DFT results

Task: estimate the PET-OMAD-S (machine-learned potential) result for Ir2ZnS4 in Fd-3m, No. 227.
Answer: VRH shear modulus G 52.00 GPa, Young's modulus (Voigt–Reuss–Hill average) 135.2 GPa, elastic stiffness coefficient c11 179.7 GPa, elastic stiffness coefficient c12 79.61 GPa, elastic stiffness coefficient c44 53.34 GPa and Poisson's ratio from the Hill-averaged bulk and shear moduli 0.300

Q: What does PBEsol give for ordered GaAs0.75P0.25 in Cm, No. 8?
A: The VRH shear modulus G is 44.63 GPa, the Young's modulus (Voigt–Reuss–Hill average) is 111.1 GPa, the maximum zone-centre vibrational frequency of the computational cell is 341.8 cm^-1, the ΔH_mix relative to GaAs (P63mc) and GaP (P63mc) is 6.605 meV atom⁻¹, the Poisson's ratio from the Hill-averaged bulk and shear moduli is 0.245 and the hardness (Vickers, empirical estimate) is 6.739 GPa.

Task: estimate the MACE-MPA-0 (machine-learned potential) result for Al4Li3Sr2Si in P-4m2, No. 115.
Answer: VRH shear modulus G 20.12 GPa, Young's modulus (Voigt–Reuss–Hill average) 51.35 GPa, elastic stiffness coefficient c11 61.60 GPa, elastic stiffness coefficient c12 29.48 GPa, elastic stiffness coefficient c13 27.60 GPa and elastic stiffness coefficient c33 52.73 GPa

Q: What does PET-OMAD-S (machine-learned potential) give for ordered Hf0.25Zr0.75C in Pm-3m, No. 221?
A: The VRH shear modulus G is 143.1 GPa, the Young's modulus (Voigt–Reuss–Hill average) is 354.5 GPa, the maximum zone-centre vibrational frequency of the computational cell is 544.6 cm^-1, the ΔH_mix relative to ZrC (Fm-3m) and HfC (Fm-3m) is 3.132 meV atom⁻¹, the Poisson's ratio from the Hill-averaged bulk and shear moduli is 0.238 and the speed of sound (longitudinal, polycrystalline) is 7.113 km/s.

Task: estimate the PET-OMAD-S (machine-learned potential) result for Mo2TiB4 in Immm, No. 71.
Answer: VRH shear modulus G 189.3 GPa, Young's modulus (Voigt–Reuss–Hill average) 458.4 GPa, Poisson's ratio from the Hill-averaged bulk and shear moduli 0.211, speed of sound (longitudinal, polycrystalline) 8.498 km/s, speed of sound (shear waves, polycrystal) 5.144 km/s and θ_D from the mean sound velocity 802.5 K

Task: estimate the PBEsol result for ordered CaC2N2Se0.5S1.5 in P1, No. 1.
Answer: VRH shear modulus G 17.31 GPa, Young's modulus (Voigt–Reuss–Hill average) 43.75 GPa, maximum zone-centre vibrational frequency of the computational cell 2037 cm^-1, Poisson's ratio from the Hill-averaged bulk and shear moduli 0.264, speed of sound (longitudinal, polycrystalline) 4.652 km/s and speed of sound (shear waves, polycrystal) 2.636 km/s

Task: estimate the EAM (force field) result for ordered Mo1.5W1.5Pt in R32, No. 155.
Answer: VRH shear modulus G 117.6 GPa, Young's modulus (Voigt–Reuss–Hill average) 312.0 GPa, elastic stiffness coefficient c11 450.7 GPa, elastic stiffness coefficient c12 217.2 GPa, elastic stiffness coefficient c13 235.8 GPa and elastic stiffness coefficient c33 427.5 GPa

Q: What does HSE06 give for ordered Sn0.25Ge0.125Si0.625 in P3m1, No. 156?
A: The VRH shear modulus G is 51.33 GPa, the Young's modulus (Voigt–Reuss–Hill average) is 125.5 GPa, the elastic stiffness coefficient c11 is 149.4 GPa, the elastic stiffness coefficient c12 is 40.96 GPa, the elastic stiffness coefficient c13 is 29.89 GPa and the elastic stiffness coefficient c33 is 179.1 GPa.

Q: What does PBEsol give for ordered AlAs0.875Sb0.125 in P-4m2, No. 115?
A: The VRH shear modulus G is 37.94 GPa, the Young's modulus (Voigt–Reuss–Hill average) is 96.26 GPa, the elastic stiffness coefficient c11 is 127.6 GPa, the elastic stiffness coefficient c12 is 28.62 GPa and the elastic stiffness coefficient c13 is 52.13 GPa.

Task: estimate the PBEsol result for Mg3In2O6 in R3m.
Answer: VRH shear modulus G 47.11 GPa, Young's modulus (Voigt–Reuss–Hill average) 126.0 GPa, elastic stiffness coefficient c11 207.8 GPa, elastic stiffness coefficient c12 130.4 GPa and elastic stiffness coefficient c13 78.74 GPa

Q: What does r2SCAN give for Sc2TiGeO7 in Cm?
A: The VRH shear modulus G is 55.73 GPa, the Young's modulus (Voigt–Reuss–Hill average) is 148.7 GPa, the maximum zone-centre vibrational frequency of the computational cell is 955.4 cm^-1, the Poisson's ratio from the Hill-averaged bulk and shear moduli is 0.334, the speed of sound (longitudinal, polycrystalline) is 7.684 km/s and the speed of sound (shear waves, polycrystal) is 3.838 km/s.

Q: What does rev-vdW-DF2 give for CsK2LiCl4 in Cmmm?
A: The VRH shear modulus G is 9.38 GPa, the Young's modulus (Voigt–Reuss–Hill average) is 24.19 GPa, the maximum zone-centre vibrational frequency of the computational cell is 230.3 cm^-1, the Poisson's ratio from the Hill-averaged bulk and shear moduli is 0.290, the speed of sound (longitudinal, polycrystalline) is 3.532 km/s and the speed of sound (shear waves, polycrystal) is 1.921 km/s.